Calculated properties

When the reaction Ru(acac)2(CO)2 → Ru(acac)2(CO)* + CO (Ru(acac)2(CO)2 = bis(acetylacetonato)dicarbonylruthenium) at a full inhibitor layer of bis(dimethylamino)dimethylsilane (bound by SiMe2(NMe2)2 + H* → SiC4H12N* + C2H7N; 2.1 per nm²), less one molecule per cell, on a-SiO2 (4.1 OH/nm²) (in-plane cell area 1.45 nm²) is calculated with optB88-vdW//r²SCAN+rVV10 (remark: not checked against measurements; an unconfirmed saddle; one patch of a glass that a learned potential made; the reference layer relaxed to a lower form; the slab has a lower form), the transition-state energy referenced to the reactants at infinite separation is 0.92 eV, the barrier height measured from the adsorbed state is 2.46 eV and the ΔE‡ shift of the TS level by the inhibitor (inhibited − uninhibited, best site on each) is 0.46 eV.